formula & space group & case & theory & N(E) within ~0.4 eV of EF [states/eV per atom] \\
\hline
Sr4Pd8Bi3Sb & No. 42 & -1.5% biaxial strain in the (010) plane & r²SCAN+SOC & 0.448 \\